First-principles data

compound & system & theory & remark & result \\
\hline
LaAlO$_3$ glass & one H2 molecule, site of lowest insertion energy in one supercell, nearest atom of the unperturbed glass 2.4 Å from its center, tightest contact H–O 2.29 Å & r2SCAN on r2SCAN+rVV10 geometries & not checked against measurements; a learned potential made the glass & solution energy (from the free gas, negative if bound) 0.21 eV \\
N diffusion along the coincidence interface of Ru(0001) with Si-terminated 3C-SiC(111) & 4:3 surface unit cells, twist angle 30°, in-plane strain in SiC of 1.4% and 1.4% & r2SCAN & this method missed its lab check; an idealized interface & migration barrier of the interstitial N (along [2-1-10]) 1.87 eV; migration barrier of the interstitial N (along [01-10]) 1.87 eV \\